Simulation summary

antiperovskite Lu3InN was studied in r²SCAN, where its formation energy per atom equals -1.15 eV/atom.